Simulation summary

An ordered monolayer of the amine C8H19N (R-NH2 → RNH2*, R = octyl) on bare Ag(111) was studied in rev-vdW-DF2 (remark: not checked against measurements; a small difference, which magnifies errors; at one density or more, not every molecule is bonded to the surface), where its incremental reaction energy per added molecule (3.97 → 4.63 nm⁻², negative if exothermic) equals -0.8 eV and its incremental reaction energy per added molecule (4.63 → 5.56 nm⁻², negative if exothermic) equals -1.7 eV.